First-principles data

Q: What does DFT (PBEsol) give for a (10-10) film of TiPdIn (about 8 Å thick, with Mg for the outermost In)?
A: The theoretical bandgap energy is 0.00 eV.

Q: What does DFT (PBEsol) give for the (11-20) NiCu4Al2 surface (space group R3m, No. 160) (thickness t = 5.3 Å)?
A: The electron work function is 4.25 eV.

Task: estimate the PET-MAD-S 1.6 (machine-learned potential) result for Hf8Zr3TiN4 (space group C2/m, No. 12).
Answer: formation energy -0.96 eV per atom

Task: estimate the HSE06 hybrid DFT result for the neutral Ga self-interstitial (Ga_i) in GaAlSb2 (space group C222, No. 21) (24 atoms/cell).
Answer: theoretical largest spacing between adjacent energy levels near the Fermi level 0.843 eV and theoretical energy gap between occupied and unoccupied states 0.000 eV

Task: estimate the HSE06 hybrid DFT result for Er substituting for Y in YSnF7 (space group P21) (1 in 4) (remark: doubtful).
Answer: theoretical largest spacing between adjacent energy levels near the Fermi level 7.270 eV

Q: What does PBEsol+DMFT give for HfTaV2S8 (space group P2/m, No. 10)?
A: The theoretical bandgap energy is 0.00 eV.

Q: What does HISS give for the (11-20) In3GaPAs3 surface (space group P3m1, No. 156) (thickness t = 8.4 Å)?
A: The theoretical direct band gap is 2.180 eV.

Task: estimate the optB88-vdW result for Ge incorporated on the Sb sublattice (Ge_Sb) (site 3 of 4) in a sheet of In2Sb4Se4Te5 (25% Ge doping) (remark: doubtful).
Answer: electron work function 5.27 eV